Task: estimate the r2SCAN+rVV10 result for a surface Al atom (bonded to 6 Ni and 4 Al, and to C of the adsorbate; level with the adsorbate-free surface's top heavy atom; one of 2 alike) beside intact adsorbed CF on bare NiAl(110) (coverage 1.08 per nm²) (remark: at best metastable, as a reacted form is lower).
Answer: shortest Al–Ni bond 2.48 Å, largest bonded Al–Ni distance 2.59 Å, lower end of the Al–Al bond-length range 2.86 Å, upper end of the Al–Al bond-length range 2.95 Å and bond length between surface Al and adsorbate C 2.16 Å